Simulation summary

- BaCuZrO$_4$ (I4mm): MACE-MPA-0 (machine-learned potential) lowest zone-center optical phonon frequency (negative if imaginary) -81.71 cm^-1